DFT results

BiSb3S4O4 (No. 38); SOGGA (remark: doubtful: the cell and its end members may not have kept one structure); enthalpy of mixing ΔH_mix from the I4/mmm end members BiSO and SbSO: -4.279 meV/atom